DFT results

monoclinic Mg2BN2Br (space group C2/c) by r²SCAN => magnetic moment per atom 0.0 μB/atom
Cu2Mn3TiS8 (space group R-3m) by r²SCAN => magnetic moment per atom 0.8 μB/atom